Simulation summary

With LAK, we obtain for a V<sub>Sb</sub>[0] center (site 2 of 2) in AsIn<sub>3</sub>Sb<sub>2</sub> in P3m1 (24-atom supercell, referenced to the pure elements) (remark: doubtful: it includes the strain energy of another functional's geometry) a formation enthalpy of 1.8 eV.